Simulation summary

1. ReO2F3 (space group Cmce): r2SCAN+rVV10 E_f -2.15 eV/atom